First-principles data

Calculations on negative charge carriers (e⁻) in trigonal Ca₃Cu₂Zn₂P₄ (#164) with r2SCAN with spin–orbit coupling (remark: The undoped crystal's own electrons and holes change the coefficient by 10 μV/K or more up to 10¹⁹ per cm³ at 300 K, up to 10²⁰ at 600 K and up to 10²⁰ at 900 K, and the second set's often at heavier doping and lower temperature too. Those values, of which some even have their sign reversed, hang on the gap, and on giving electrons and holes the same relaxation time. r2SCAN usually makes a gap too narrow. HSE06 gives these bands a gap of 0.64 eV) yield a S (600 K, doping 1e+18 cm⁻³) of 82 μV K⁻¹, a S (600 K, doping 1e+19 cm⁻³) of -5 μV K⁻¹, a S (600 K, doping 1e+20 cm⁻³) of -231 μV K⁻¹ and a S (600 K, doping 1e+21 cm⁻³) of -112 μV K⁻¹.
Calculations on negative charge carriers (e⁻) in tetragonal Cu₄TiSe₄ (#121) with r2SCAN with spin–orbit coupling (remark: The undoped crystal's own electrons and holes change the coefficient by 10 μV/K or more up to 10¹⁸ per cm³ at 900 K, and the second set's often at heavier doping and lower temperature too. Those values hang on the gap, and on giving electrons and holes the same relaxation time. r2SCAN usually makes a gap too narrow. HSE06 gives these bands a gap of 2.05 eV) yield a S (600 K, doping 1e+18 cm⁻³) of -719 μV K⁻¹, a S (600 K, doping 1e+19 cm⁻³) of -521 μV K⁻¹, a S (600 K, doping 1e+20 cm⁻³) of -325 μV K⁻¹ and a S (600 K, doping 1e+21 cm⁻³) of -152 μV K⁻¹.
Calculations on negative charge carriers (e⁻) in rhombohedral SrZn(SeO₄)₂ (#148) with HSE06 with spin–orbit coupling yield a S (600 K, doping 1e+18 cm⁻³) of -481 μV K⁻¹, a S (600 K, doping 1e+19 cm⁻³) of -286 μV K⁻¹ and a S (600 K, doping 1e+20 cm⁻³) of -116 μV K⁻¹.
With HSE06 with spin–orbit coupling, we obtain for negative charge carriers (e⁻) in rhombohedral perovskite LaGaO₃ a S (600 K, doping 1e+18 cm⁻³) of -486 μV K⁻¹, a S (600 K, doping 1e+19 cm⁻³) of -291 μV K⁻¹ and a S (600 K, doping 1e+20 cm⁻³) of -119 μV K⁻¹.
Calculations on negative charge carriers (e⁻) in chalcopyrite AgGaSe₂ (#122) with r2SCAN with spin–orbit coupling yield a S (600 K, doping 1e+18 cm⁻³) of -298 μV K⁻¹, a S (600 K, doping 1e+19 cm⁻³) of -129 μV K⁻¹ and a S (600 K, doping 1e+20 cm⁻³) of -42 μV K⁻¹.
With HSE06 with spin–orbit coupling, we obtain for holes in Zn2P2Se6 (R-3) a S (600 K, doping 1e+18 cm⁻³) of 662 μV K⁻¹, a S (600 K, doping 1e+19 cm⁻³) of 464 μV K⁻¹, a S (600 K, doping 1e+20 cm⁻³) of 267 μV K⁻¹ and a S (600 K, doping 1e+21 cm⁻³) of 91 μV K⁻¹.
Calculations on negative charge carriers (e⁻) in orthorhombic SrB₂O₄ (#60) with HSE06 with spin–orbit coupling yield a S (600 K, doping 1e+18 cm⁻³) of -503 μV K⁻¹, a S (600 K, doping 1e+19 cm⁻³) of -307 μV K⁻¹ and a S (600 K, doping 1e+20 cm⁻³) of -131 μV K⁻¹.
With HSE06 with spin–orbit coupling, we obtain for negative charge carriers (e⁻) in cubic Ba₂ZnTeO₆ (#225) a S (600 K, doping 1e+18 cm⁻³) of -406 μV K⁻¹, a S (600 K, doping 1e+19 cm⁻³) of -216 μV K⁻¹ and a S (600 K, doping 1e+20 cm⁻³) of -71 μV K⁻¹.